crystal	case	functional	remark	result
single gas-phase pair of neutral S and K atoms	lowest electronic state found, positive when K carries the partial positive charge	scalar-relativistic r2SCAN	-	permanent dipole moment (PDM) at R = 0.15 Å -0.38 D; permanent dipole moment (PDM) at R = 0.2 Å 0.35 D; permanent dipole moment (PDM) at R = 0.25 Å 1.60 D; permanent dipole moment (PDM) at R = 0.3 Å 2.19 D; permanent dipole moment (PDM) at R = 0.35 Å -2.44 D; permanent dipole moment (PDM) at R = 0.4 Å 3.64 D
gaseous ZnCl	name: zinc monochloride	ωB97M-V without VV10//ωB97X-D3(BJ)	-	dipole moment 2.77 D
single gas-phase pair of neutral K and Sc atoms	lowest electronic state found, positive when Sc carries the partial positive charge	scalar-relativistic r2SCAN	-	permanent dipole moment (PDM) at R = 1.1 Å 0.16 D; permanent dipole moment (PDM) at R = 1.2 Å 0.30 D; permanent dipole moment (PDM) at R = 1.3 Å -0.05 D; permanent dipole moment (PDM) at R = 1.4 Å -0.61 D; permanent dipole moment (PDM) at R = 1.5 Å -1.23 D; permanent dipole moment (PDM) at R = 1.6 Å -1.83 D
gaseous Ir(cod)(C5H6B) (C5H6B has SMILES B1C=CC=C[CH-]1)	from the crystal with space group P21/c, 4 formula units per primitive cell, hypothetical packing copied from the Rh analogue, an ordered model of a disordered crystal	rev-vdW-DF2	-	dipole moment 2.84 D; average Ir–B bond length 2.416 Å; average Ir–C bond length 2.216 Å
gaseous FeF2(CO)4	name: tetracarbonyldifluoroiron	ωB97M-V without VV10//ωB97X-D3(BJ)	a ground state's spin is unsure	dipole moment 5.59 D
gaseous ScCl3(OH2)	-	PBE0-D3(BJ)	-	dipole moment 5.11 D; ε$_{HOMO}$ -8.74 eV; calculated energy difference between the LUMO and the HOMO 6.85 eV; zero-point energy (ZPE) 75.0 kJ/mol; entropy at 298 K and standard pressure 397 J/(mol K); harmonic frequency of the strongest IR band 474 cm⁻¹
gaseous imidazole	-	ωB97M-V without VV10//ωB97X-D3(BJ)	-	dipole moment 3.77 D; mean static electronic polarisability 7.21 Å³
single gas-phase pair of neutral Zn and Ge atoms	lowest electronic state found, positive when Ge carries the partial positive charge	scalar-relativistic r2SCAN	-	permanent dipole moment (PDM) at R = 1.2 Å 0.03 D; permanent dipole moment (PDM) at R = 1.3 Å -0.30 D; permanent dipole moment (PDM) at R = 1.4 Å -0.59 D; permanent dipole moment (PDM) at R = 1.5 Å -0.84 D; permanent dipole moment (PDM) at R = 1.6 Å -1.06 D; permanent dipole moment (PDM) at R = 1.8 Å -1.40 D
gaseous Cu(hfac)(NCMe)	NCMe: acetonitrile, hfac: hexafluoroacetylacetonato	PBE0-D3(BJ)	-	dipole moment 9.46 D; ε$_{HOMO}$ -6.30 eV; calculated energy difference between the LUMO and the HOMO 4.41 eV; zero-point energy (ZPE) 299.0 kJ/mol; entropy at 298 K and standard pressure 597 J/(mol K); harmonic frequency of the strongest IR band 1188 cm⁻¹
gaseous InH(NMe2)2	-	PBE0-D3(BJ)	-	dipole moment 0.12 D; ε$_{HOMO}$ -5.61 eV; calculated energy difference between the LUMO and the HOMO 4.89 eV; zero-point energy (ZPE) 442.0 kJ/mol; entropy at 298 K and standard pressure 442 J/(mol K); harmonic frequency of the strongest IR band 2955 cm⁻¹
an isolated pair of neutral B and Sr atoms	lowest electronic state found, positive if the Sr end is positive	scalar-relativistic r2SCAN	-	permanent dipole moment (PDM) at R = 0.9 Å 4.04 D; permanent dipole moment (PDM) at R = 1 Å 4.86 D; permanent dipole moment (PDM) at R = 1.1 Å 5.62 D; permanent dipole moment (PDM) at R = 1.2 Å 6.24 D; permanent dipole moment (PDM) at R = 1.3 Å 6.65 D; permanent dipole moment (PDM) at R = 1.4 Å 6.87 D
gaseous MoEt	name: ethylmolybdenum	ωB97M-V without VV10//ωB97X-D3(BJ)	-	dipole moment 1.62 D
gaseous TiCl2(OEt)	name: dichloro(ethoxo)titanium	ωB97M-V without VV10//ωB97X-D3(BJ)	-	dipole moment 3.77 D
an isolated pair of neutral Cr and Ni atoms	lowest electronic state found, positive if the Ni end is positive	scalar-relativistic r2SCAN	-	permanent dipole moment (PDM) at R = 0.6 Å -2.03 D; permanent dipole moment (PDM) at R = 0.7 Å -2.72 D; permanent dipole moment (PDM) at R = 0.8 Å -3.05 D; permanent dipole moment (PDM) at R = 0.9 Å -3.19 D; permanent dipole moment (PDM) at R = 1 Å -2.72 D; permanent dipole moment (PDM) at R = 1.1 Å -2.90 D
gaseous InMe3(thf)	name: trimethyl(tetrahydrofuran)indium	ωB97M-V without VV10//ωB97X-D3(BJ)	-	dipole moment 3.79 D
gaseous CH3C(CH3)NH	-	PBE0-D3(BJ)	-	electric dipole moment 2.50 D; ε$_{HOMO}$ -7.42 eV; calculated ε$_{LUMO}$ − ε$_{HOMO}$ 7.16 eV; zero-point energy (ZPE) 254.2 kJ/mol; entropy S°(T) at T = 298 K 296 J/(mol K)
single gas-phase pair of neutral Sr and Pd atoms	lowest electronic state found, positive when Pd carries the partial positive charge	scalar-relativistic r2SCAN	-	permanent dipole moment (PDM) at R = 1.3 Å -4.91 D; permanent dipole moment (PDM) at R = 1.4 Å -4.88 D; permanent dipole moment (PDM) at R = 1.5 Å -4.72 D; permanent dipole moment (PDM) at R = 1.6 Å -4.54 D; permanent dipole moment (PDM) at R = 1.8 Å -4.34 D; permanent dipole moment (PDM) at R = 2 Å -4.33 D
gaseous RhH(acac)(NH2)	acac: acetylacetonate	ωB97X-D3(BJ)	-	dipole moment 1.94 D
single gas-phase pair of neutral F and V atoms	lowest electronic state found, positive when V carries the partial positive charge	scalar-relativistic r2SCAN	-	permanent dipole moment (PDM) at R = 1.5 Å 1.07 D
gaseous SiMe3(NCO)	-	PBE0-D3(BJ)	-	dipole moment 3.16 D; ε$_{HOMO}$ -8.15 eV; calculated energy difference between the LUMO and the HOMO 7.77 eV; zero-point energy (ZPE) 327.4 kJ/mol; entropy at 298 K and standard pressure 409 J/(mol K); harmonic frequency of the strongest IR band 2415 cm⁻¹
gaseous IrMeCl3	name: trichloro(methyl)iridium	ωB97M-V without VV10//ωB97X-D3(BJ)	-	dipole moment 1.65 D
gaseous InMe2(vinyl)	-	PBE0-D3(BJ)	-	dipole moment 0.18 D; ε$_{HOMO}$ -7.09 eV; calculated energy difference between the LUMO and the HOMO 5.88 eV; zero-point energy (ZPE) 293.2 kJ/mol; entropy at 298 K and standard pressure 404 J/(mol K); harmonic frequency of the strongest IR band 737 cm⁻¹
gaseous Ni(cyclo[C(CH2CH2)CHCHCHCH])(EtCp)	-	ωB97X-D3(BJ)	-	dipole moment 2.03 D
gaseous ScHCl2	name: dichlorohydridoscandium	ωB97M-V without VV10//ωB97X-D3(BJ)	-	dipole moment 0.33 D
gaseous SnCl3(hfac)	hfac: hexafluoroacetylacetonato	PBE0-D3(BJ)	-	dipole moment 2.98 D; ε$_{HOMO}$ -8.91 eV; calculated energy difference between the LUMO and the HOMO 5.14 eV; zero-point energy (ZPE) 186.7 kJ/mol; entropy at 298 K and standard pressure 598 J/(mol K); harmonic frequency of the strongest IR band 1249 cm⁻¹
gaseous Ge(NMe2)2	-	PBE0-D3(BJ)	-	dipole moment 1.11 D; ε$_{HOMO}$ -5.83 eV; calculated energy difference between the LUMO and the HOMO 4.82 eV; zero-point energy (ZPE) 431.3 kJ/mol; entropy at 298 K and standard pressure 408 J/(mol K); harmonic frequency of the strongest IR band 2980 cm⁻¹
gaseous B(NH2)	name: amidoboron	ωB97M-V without VV10//ωB97X-D3(BJ)	-	dipole moment 3.75 D
single gas-phase pair of neutral Al and W atoms	lowest electronic state found, positive when W carries the partial positive charge	scalar-relativistic r2SCAN	-	permanent dipole moment (PDM) at R = 1.2 Å 2.43 D; permanent dipole moment (PDM) at R = 1.3 Å 2.60 D; permanent dipole moment (PDM) at R = 1.4 Å 2.46 D; permanent dipole moment (PDM) at R = 1.5 Å 2.05 D; permanent dipole moment (PDM) at R = 1.6 Å 1.59 D; permanent dipole moment (PDM) at R = 1.8 Å 0.94 D
gaseous AlH(CH3)F	-	PBE0-D3(BJ)	-	electric dipole moment 1.87 D; ε$_{HOMO}$ -8.32 eV; calculated ε$_{LUMO}$ − ε$_{HOMO}$ 7.41 eV; zero-point energy (ZPE) 116.4 kJ/mol; entropy S°(T) at T = 298 K 299 J/(mol K)
gaseous MnI3	-	PBE0-D3(BJ)	-	dipole moment 1.87 D; ε$_{HOMO}$ -7.28 eV; calculated energy difference between the LUMO and the HOMO 2.07 eV; zero-point energy (ZPE) 4.5 kJ/mol; entropy at 298 K and standard pressure 405 J/(mol K); harmonic frequency of the strongest IR band 300 cm⁻¹
gaseous ZrCl2(NMe2)	name: dichloro(dimethylamido)zirconium	ωB97M-V without VV10//ωB97X-D3(BJ)	-	dipole moment 3.46 D
gaseous AlMe2(iBu)	name: isobutyldimethylaluminium	ωB97M-V without VV10//ωB97X-D3(BJ)	-	dipole moment 0.18 D